Computed values

r2SCAN meta-GGA predicts that Ir$_{2}$InO$_{6}$ [No. 11] has an electron occupation of the 5s subshell per indium atom of 0.5, a centre of gravity of the occupied In 5s states with respect to the top of the valence band of -6.59 eV, an electron occupation of the 5p subshell per indium atom of 0.6, a centre of gravity of the occupied In 5p states with respect to the top of the valence band of -5.46 eV, an electron occupation of the 5d subshell per iridium atom of 6.5 and a centre of gravity of the occupied Ir 5d states with respect to the top of the valence band of -4.24 eV.